According to r2SCAN+rVV10, Pm-3m VRh3(111) on P63/mmc Ru(0001) has a work of separation of 5.88 J/m², a shortest distance across of 2.62 Å and a contact potential of -0.0471 eV.
At the r2SCAN+rVV10 with HSE06 band edges level, a bilayer with LaOCl on top of ZrSe3 shows an electron barrier from the lower sheet into the upper of 2.42 eV.
At the r2SCAN+rVV10 level, the LiTa3O8 (010) [C2/c]/CaSb2O6 (11-20) [P-31m] interface shows a work of separation of 2.03 J/m², a shortest distance across of 1.96 Å and an interface dipole of -0.0906 eV.
At the r2SCAN+rVV10 level, the TeO2 (101) [P4_12_12]/RbNdSe2 (10-14) [R-3m] interface shows a work of separation of 0.630 J/m², a shortest distance across of 2.43 Å and an interface dipole of 0.341 eV.
According to r2SCAN+rVV10 with HSE06 band edges, ZnSiO3 (100) [C2/c] with a Ba4As2O (101) [I4/mmm] overlayer, fit 2 has a valence offset (film less substrate) of 4.12 eV and a conduction offset (film less substrate) of -0.302 eV.
According to r2SCAN+rVV10, the InGaO3 (11-20) [P6_3/mmc]/AgLaOS (001) [P4/nmm] interface has a work of separation of 1.27 J/m², a shortest distance across of 2.27 Å and an interface dipole of 0.282 eV.
According to r2SCAN+rVV10, the YCo5 (0001) [P6/mmm]/BaMg2Bi2 (0001) [P-3m1] interface has a shortest distance across of 2.77 Å and an interface dipole of 1.11 eV.
At the r2SCAN+rVV10 level, the TiAlN2 (001) [P4/mmm] [rock salt (100)]/Ba5Sb4 (100) [Cmce] interface (remark: this method failed a lab check: work of separation) shows a work of separation of 1.11 J/m².